## MgScCo4B4 (P4/mmm, no. 123), neutral B-site vacancy (site 1 of 2), supercell of 40 atoms
HISS results
density of states within about 0.4 eV of the Fermi level: 0.213 states/eV per atom